DFT results

1. InGaAlSb3 [#156]: PBE formation energy -0.1 eV per atom
2. CSi7 [R3]: PBE density 2.713 g/cm³, mean distance to the nearest neighbour 2.093 Å, lattice constant a 8.830 Å, lattice constant c 5.671 Å, mean distance from the C site to its 4 nearest neighbours 1.977 Å